Zn replacing Cd in Ag₂CdGeS₄ (Pna2₁, #33) (1 in 4) was studied in r²SCAN, where its ΔE_sub equals -0.24 eV.